With LDA, we obtain for wurtzite GaN alloyed with Li and Nb at 4.17% and 4.17% of the cation sites, respectively (stress-free, one quasi-random Ga44Li2Nb2N48 cell, single domain) (remark: not checked against measurements) a piezoelectric modulus e33 of 0.92 C/m², a piezoelectric modulus e31 of -0.44 C/m², a piezoelectric modulus e15 of -0.29 C/m² and an e31,f piezoelectric coefficient of a substrate-clamped film of -0.70 C/m².

Calculations on the gas-phase electron-impact dissociative ionization e + Ni(CO)2 → Ni(CO)⁺ + CO + 2e with ωB97M-V//ωB97X-D3(BJ) (remark: not checked against measurements; unsure, as CCSD(T) disagrees) yield a reaction threshold energy from thermochemistry at 0 K of 8.81 eV.

With r²SCAN, we obtain for Cl substituting for Cu at the metastable form of the Σ5 (310)[001] symmetric tilt grain boundary in θ-CuAl2 (most stable site, one solute atom per 0.91 nm²) (remark: a lower structure may exist) a closest Cl-Al separation at the solute atom of 2.23 Å and a volume of the Voronoi polyhedron around the Cl solute of 22.4 Å3.

Calculations on the reaction O-H* + Hf(OtBu)4 → O-Hf(OtBu)3* + tBuOH (Hf(OtBu)4 = tetrakis(tert-butoxo)hafnium) at a full inhibitor layer of acetic acid (bound by AcOH + OH* → C2H3O2* + H2O; 3.4 per nm²), less one molecule per cell, on a-SiO2 with an OH site density of 4.1 sites/nm² (1.45 nm² cell) with r²SCAN+rVV10 (remark: an unconfirmed saddle; one patch of a glass that a learned potential made; the slab has a lower form) yield a Bader charge of the reacting H atom at the transition state of 0.64 e and a Bader charge of the reacting Hf atom at the transition state of 2.71 e.

With r²SCAN on r²SCAN+rVV10 geometries, we obtain for the reaction Al-O + HF → Al-F + H-O of one molecule with one Al-O bond in non-crystalline Al2SiO5 (at one 1.75 Å bond picked as typical, with the attacked Al bonded to 4 O, and the leaving O to 3 Al at angles of 93° and 146° to the bond) (remark: not checked against measurements; a learned potential made the glass; the search is unsure in glasses with a metal) a ΔE(free molecule + empty glass → pre-reaction complex) of -0.48 eV.

With HSE, we obtain for Hf0.5Zr0.5O2:Cr (Pca2₁, 12.5% cation-site substitution, 3.12% of O sites vacant for charge balance) (stress-free, one quasi-random Hf14Zr14Cr4O62 cell) (remark: not checked against measurements) a cell parameter a of 5.250 Å, a b-axis length of 5.022 Å and a unit-cell edge c of 5.056 Å.

With r²SCAN+rVV10 with HSE06 band edges, we obtain for C in an interstitial position in 2H-tungsten disulfide (space group P63/mmc) (in the growth that favours it most, with chemical potentials relative to the elements of 0 eV for C) (remark: a lower state may be missing; not checked against measurements) a defect formation energy at the valence band maximum (q = 0) of 3.77 eV, a defect formation energy at the valence band maximum (q = -1) of 4.41 eV, a defect formation energy at the valence band maximum (q = -2) of 5.59 eV and a formation energy with the Fermi level at midgap of 3.62 eV.

With r²SCAN with HSE06 band edges, we obtain for an Y-on-Al substitution in zincblende aluminum phosphide (space group F-43m) (remark: a further charge may be stable) an only stable charge state of 0.00 e.